compound  symmetry  case  functional  remark  average DOS within approximately ±0.2 eV of the Fermi level [states/eV per atom]  average v_F [10⁵ m/s]
CuRh  R-3m  at the lattice parameters of PtCu  MS2  doubtful: the cells may be in different spin or electronic states, so their differences needn't come from the stated change  1.131  3.841